Simulation summary

compound  system  theory  remark  absolute IR intensity A per cell (E-field perpendicular to the surface) [km/mol]
amorphous SiO2 with 4.1 OH per nm²  band of the bend of OH bonded to Si (the lower in wavenumber of 2 such; 2 modes per cell) at the reacting site after the step O-H* + SiMe3(OMe) → O-SiMe2(OMe)* + CH4, 1.5 nm² cell  GGA-PBEsol  not checked against measurements; one small patch, and a learned potential made the glass; the product may have lower forms  21